DFT results

ωB97M-V//ωB97X-D3(BJ) predicts that gaseous B(AsH3) (name: (arsine)boron) has a B 2p character of the excess-electron orbital in the fragmented anion of 98 % and an rms radius of the added electron's orbital after fragmentation of the anion of 1.8 Å.